Calculated properties

## AlMe2Cl adsorbed on α-cristobalite SiO2(101) with 4.9 NH2 per nm², coverage 0.61 per nm², intact
RPBE-D3//r2SCAN+rVV10 results
remark: not checked against measurements; counts from the monomer, though the vapour can be largely dimers; the surface is metastable, as it has a lower form
energy of adsorption, negative when adsorption is favorable: -1.62 eV